Simulation summary

compound, symmetry, system, method, remark, result
AuHoNi₄, "F4̄3m, cubic", "Fe_{Ni}, 25% Fe doping", optB88-vdW+U+SOC, -, DOS near E_F (about ±0.4 eV) 0.795 states/eV per atom; total magnetization of the cell 7.457 Bohr magnetons; largest on-site spin moment 3.795 Bohr magnetons; magnitude of the largest atomic orbital magnetic moment 2.494 Bohr magnetons
AlFe₂Ga, "Pm3̄m, cubic", "Ge_{Ga} (site 1 of 2), 1/8 substitution", DFT (PBEsol), -, DOS near E_F (about ±0.4 eV) 1.106 states/eV per atom; spin polarisation in the vicinity of the Fermi level -52.72 %; total magnetization of the cell 9.345 Bohr magnetons; largest on-site spin moment 0.712 Bohr magnetons
OSU, "P4/nmm, tetragonal", -, DFT (r2SCAN), doubtful, DOS near E_F (about ±0.4 eV) 0.468 states/eV per atom; spin polarisation in the vicinity of the Fermi level 92.54 %
Cu3Au-type Cu₃Pd, -, "Nb_{Cu}, 1/24 substitution", DFT (r2SCAN), -, DOS near E_F (about ±0.4 eV) 0.306 states/eV per atom
alpha-Sr2VO4, I4/mmm, "Pt substituting for V, 1 in 5", WC, -, DOS near E_F (about ±0.4 eV) 0.258 states/eV per atom; spin polarisation in the vicinity of the Fermi level 83.91 %; total magnetization of the cell 4 Bohr magnetons; largest on-site spin moment 0.907 Bohr magnetons
CS₄Se₃Y₈, "R3̄m, rhombohedral", "S_{Se} (q = 0), 32 atoms per supercell", DFT (r2SCAN), -, DOS near E_F (about ±0.4 eV) 0.338 states/eV per atom
Ag₂CuNi₅Ru₄, "Cm, monoclinic", -, hybrid DFT (HSE06), -, DOS near E_F (about ±0.4 eV) 0.351 states/eV per atom; spin polarisation in the vicinity of the Fermi level -31.82 %; largest on-site spin moment 1.938 Bohr magnetons
Ag₂Au₃, "I4/mmm, tetragonal", -, rMS-RPBEl, -, DOS near E_F (about ±0.4 eV) 0.247 states/eV per atom
Li₂MnS₄Sc, "P2/m, monoclinic", -, DFT (PBEsol), -, DOS near E_F (about ±0.4 eV) 0.262 states/eV per atom; spin polarisation in the vicinity of the Fermi level 61.59 %; largest on-site spin moment 3.613 Bohr magnetons
Co₃NiPt₂Si₃, "P3m1, trigonal", "Bi_{Si} (next to 7 Co and 1 Pt), 1/12 substitution", BLYP, -, DOS near E_F (about ±0.4 eV) 0.728 states/eV per atom
body-centered cubic Au, -, "Na_{Au}, 1/32 substitution", BEEF-vdW, -, DOS near E_F (about ±0.4 eV) 0.275 states/eV per atom
CoSiTa₄, "P4/mcc, tetragonal", "Heᵢ (q = 0), 24 atoms per supercell", DFT (PBEsol), -, DOS near E_F (about ±0.4 eV) 0.721 states/eV per atom
PV₃, "I4̄, tetragonal", -, DFT (PBEsol), -, DOS near E_F (about ±0.4 eV) 0.879 states/eV per atom; shear modulus (VRH average) 104.5 GPa; Young's modulus E in the Hill approximation 270.7 GPa; C11 324.3 GPa; C12 182.6 GPa; C13 144.8 GPa
Pt₃Se₈Ti, "P3̄m1, trigonal", "V_{Se} (q = 0) (site 3 of 4), 36 atoms per supercell", HSE06+D3(BJ), -, DOS near E_F (about ±0.4 eV) 0.209 states/eV per atom
Pt3Al, Pm-3m, -, DFT (PBEsol), -, DOS near E_F (about ±0.4 eV) 0.575 states/eV per atom
RhRu₃, "P6̄m2, hexagonal", "Ag_{Ru} (site 3 of 5), 2.78% Ag doping", DFT (PBEsol), -, DOS near E_F (about ±0.4 eV) 0.949 states/eV per atom
BaCo₂Ga₃, "Cmcm, orthorhombic", "V_{Ga} (q = 0) (7-fold site), 24 atoms per supercell", optB86b-vdW, -, DOS near E_F (about ±0.4 eV) 0.863 states/eV per atom; spin polarisation in the vicinity of the Fermi level -2.36 %; total magnetization of the cell 0.409 Bohr magnetons; largest on-site spin moment 0.474 Bohr magnetons
Al₂CuPtRu₂, "P4/mmm, tetragonal", "Ag_{Pt}, 1/4 substitution", hybrid DFT (HSE06), -, DOS near E_F (about ±0.4 eV) 0.593 states/eV per atom
N₃Ta₂W, "P3, trigonal", "V_{N} (q = 0), 36 atoms per supercell", vdW-DF3-opt1, -, DOS near E_F (about ±0.4 eV) 0.347 states/eV per atom
HfN₃Ti₂, "P4/nmm, tetragonal", -, DFT (LDA), -, DOS near E_F (about ±0.4 eV) 0.389 states/eV per atom
AlC₃Y₃, "Pmma, orthorhombic", -, DFT (LDA), -, DOS near E_F (about ±0.4 eV) 0.320 states/eV per atom
AuCaIn₄IrSr, "P1, triclinic", -, r2SCAN+SOC, -, DOS near E_F (about ±0.4 eV) 0.433 states/eV per atom
BaCoGa₄, "Pmma, orthorhombic", "Au_{Co}, 1/4 substitution", hybrid DFT (HSE06), -, DOS near E_F (about ±0.4 eV) 0.289 states/eV per atom
L12 Rh₃Ta, "Pm3̄m, cubic", "Al_{Rh}, 8.33% Al doping", hybrid DFT (HSE06), -, DOS near E_F (about ±0.4 eV) 0.318 states/eV per atom